rev-vdW-DF2 gives Mo₂TiSe₆ (P3̄1m, no. 162) (on the lattice of Zr2TiSe6) a N(E) within ~0.2 eV of EF of 0.820 states/eV per atom and a max. atomic spin moment ms of 0.000 μ_B. DFT (PBEsol) predicts that YNiSn₂ (Cmcm, no. 63) (on the lattice of YNiGe2) has a N(E) within ~0.2 eV of EF of 0.369 states/eV per atom. r2SCAN meta-GGA gives Co2PtNi (Amm2) (-4.5% biaxial strain in the (100) plane) (remark: doubtful: the average over energy may be far from the value at the Fermi level itself, and can even change the other way) a N(E) within ~0.2 eV of EF of 0.799 states/eV per atom and a degree of spin polarisation around EF of -67.99 %. BEEF-vdW predicts that RhCo3Ag3Au (P-4m2) has a N(E) within ~0.2 eV of EF of 1.164 states/eV per atom, a degree of spin polarisation around EF of -70.87 % and a max. atomic spin moment ms of 1.844 μ_B. WC predicts that MgScTa (I4mm) has a N(E) within ~0.2 eV of EF of 0.607 states/eV per atom and a mean Fermi speed of 2.687 10⁵ m/s. r2SCAN meta-GGA gives Ti3As (Pm-3n) a N(E) within ~0.2 eV of EF of 1.432 states/eV per atom. HISS gives Nb5WCo4 (P4/mmm) (+0.75% uniaxial strain along [001]) a N(E) within ~0.2 eV of EF of 0.578 states/eV per atom. DFT (PBEsol) predicts that Zr₂Co₆B (Fm3̄m, no. 225) has a N(E) within ~0.2 eV of EF of 0.749 states/eV per atom, a degree of spin polarisation around EF of -11.21 % and a max. atomic spin moment ms of 0.464 μ_B.